Calculated properties

[r²SCAN+U ΔSCF (by force constants at a structure that a learned potential relaxed and DFT didn't)] ordered Na0.5Li1.5Se in P-4m2, no. 115: luminescence bandwidth of divalent europium at 300 K = 216 meV